At the the study of doping limits (r2SCAN+rVV10, against HSE06's band edges) level, disilver selenide (Pnma, #62) shows a depth of the n-type pinning level below the bottom of the conduction band of -0.46 eV.